Simulation summary

K2In2Te3 (No. 12); an optimally tuned hybrid with spin-orbit coupling; calculated band gap: 2.00 eV
Zn2GaVN4 (No. 82); r²SCAN; density: 5.60 g/cm³; cohesive energy: 4.30 eV/atom